First-principles data

Q: What does r2SCAN give for a Ga atom (with a share of the trapped electrons; neighbours O at 1.81, 1.91 and 1.96 Å; nearest metal In at 2.60 Å; 1.54 Å from the defect) at an O vacancy (charge 0; the missing O was bonded to 1 In and 2 Ga; nearest metals Ga at 1.5 Å, In at 1.7 Å, Ga at 2.5 Å, Zn at 3.3 Å and In at 3.4 Å) in a-InGaZnO₄ (low density, 5.53 g/cc) (remark: a learned potential made the glass)?
A: The s-electron gain inside the atomic sphere vs. the same atom with no defect is 0.09.